| crystal | space group | case | method | result |
|---|---|---|---|---|
| UNSe | P4/nmm | - | r2SCAN meta-GGA | theoretical density 10.54 g/cm³; energy above the convex hull of competing phases -84 meV atom⁻¹; crystal binding energy relative to isolated atoms 5.91 eV/atom; DOS at the Fermi level 0.53 per eV per atom |
| Eu2C6SF | P3m1 | - | r2SCAN meta-GGA | theoretical density 5.24 g/cm³; energy above the convex hull of competing phases 33 meV atom⁻¹; crystal binding energy relative to isolated atoms 6.50 eV/atom; DOS at the Fermi level 0.22 per eV per atom |
| PaSbTe | I4/mmm | no spin | r2SCAN+rVV10 | theoretical density 9.64 g/cm³; crystal binding energy relative to isolated atoms 4.84 eV/atom; DOS at the Fermi level 1.525 per eV per atom |
| Si3O4F4 | I-42d | - | r2SCAN meta-GGA | theoretical density 0.70 g/cm³; energy above the convex hull of competing phases 29 meV atom⁻¹; crystal binding energy relative to isolated atoms 5.79 eV/atom |
| MgH5S3O11F3 | P1 | - | r2SCAN+rVV10 | theoretical density 2.23 g/cm³; energy above the convex hull of competing phases 24 meV atom⁻¹; crystal binding energy relative to isolated atoms 4.08 eV/atom |
| CuFeCl4 | P-42c | - | r2SCAN+rVV10 | theoretical density 3.10 g/cm³; energy above the convex hull of competing phases -32 meV atom⁻¹; crystal binding energy relative to isolated atoms 3.40 eV/atom |
| Ti2Ni5Pt | Ama2 | - | r2SCAN meta-GGA | theoretical density 10.04 g/cm³; energy above the convex hull of competing phases 5 meV atom⁻¹; crystal binding energy relative to isolated atoms 5.35 eV/atom; DOS at the Fermi level 0.17 per eV per atom |
| CsBaAsP6 | P2_1/m | - | DFT (PBEsol) | theoretical density 3.18 g/cm³ |
| double perovskite Ba2CoWO6 | - | - | r2SCAN meta-GGA | theoretical density 7.66 g/cm³; crystal binding energy relative to isolated atoms 6.00 eV/atom |
| NaCrTe2 | P-3m1 | - | r2SCAN meta-GGA | theoretical density 5.20 g/cm³; energy above the convex hull of competing phases -48 meV atom⁻¹; crystal binding energy relative to isolated atoms 3.04 eV/atom |
| Ag2TiF8 | P1 | - | r2SCAN+U | theoretical density 3.61 g/cm³; energy above the convex hull of competing phases 37 meV atom⁻¹ |
| CsCrCl3 (cesium chromium trichloride) | Cc | - | r2SCAN+U | theoretical density 3.49 g/cm³; energy above the convex hull of competing phases -19 meV atom⁻¹ |
| Mg4Co5Si3 | Amm2 | - | r2SCAN meta-GGA | theoretical density 4.98 g/cm³; energy above the convex hull of competing phases 27 meV atom⁻¹; crystal binding energy relative to isolated atoms 3.94 eV/atom; DOS at the Fermi level 0.43 per eV per atom |
| Pb2Mg5Se7 | C2/m | - | r2SCAN+rVV10 | theoretical density 5.65 g/cm³; energy above the convex hull of competing phases 48 meV atom⁻¹; crystal binding energy relative to isolated atoms 3.64 eV/atom |
| Li2CuAs | F-43m | - | r2SCAN+rVV10 | theoretical density 4.89 g/cm³; energy above the convex hull of competing phases 39 meV atom⁻¹; crystal binding energy relative to isolated atoms 3.14 eV/atom |
| NaMnFeH7 | R3m | - | DFT (PBE) | theoretical density 2.35 g/cm³; energy above the convex hull of competing phases 104 meV atom⁻¹; crystal binding energy relative to isolated atoms 2.53 eV/atom |
| La3Cu3As4 | R-3m | - | r2SCAN+rVV10 | theoretical density 6.88 g/cm³; energy above the convex hull of competing phases 48 meV atom⁻¹; crystal binding energy relative to isolated atoms 4.82 eV/atom; DOS at the Fermi level 0.07 per eV per atom |
| Li2Ga2Se3S | P21 | - | DFT (PBE) | theoretical density 3.78 g/cm³; energy above the convex hull of competing phases 7 meV atom⁻¹; crystal binding energy relative to isolated atoms 3.37 eV/atom |
| KBaBi | F-43m | - | DFT (PBE) | theoretical density 4.30 g/cm³; energy above the convex hull of competing phases 3 meV atom⁻¹; crystal binding energy relative to isolated atoms 2.46 eV/atom |
| CaPtSb | Pnma | - | r2SCAN+rVV10 | theoretical density 8.97 g/cm³; energy above the convex hull of competing phases -80 meV atom⁻¹; crystal binding energy relative to isolated atoms 4.79 eV/atom; DOS at the Fermi level 0.42 per eV per atom |
| LaYOs4Si4 | P4/nmm | - | r2SCAN meta-GGA | theoretical density 10.55 g/cm³; energy above the convex hull of competing phases 3 meV atom⁻¹; crystal binding energy relative to isolated atoms 6.69 eV/atom; DOS at the Fermi level 0.50 per eV per atom |
| antiperovskite Nd3InN | Pm-3m | - | DFT (PBE) | theoretical density 7.28 g/cm³; energy above the convex hull of competing phases -107 meV atom⁻¹; DOS at the Fermi level 0.38 per eV per atom |
| K2NaFeO2 | P4/nmm | - | r2SCAN meta-GGA | theoretical density 2.63 g/cm³; energy above the convex hull of competing phases 60 meV atom⁻¹; crystal binding energy relative to isolated atoms 3.43 eV/atom |
| double perovskite Sr2InTaO6 | - | - | DFT (PBE) | theoretical density 6.83 g/cm³; energy above the convex hull of competing phases -26 meV atom⁻¹; crystal binding energy relative to isolated atoms 5.92 eV/atom |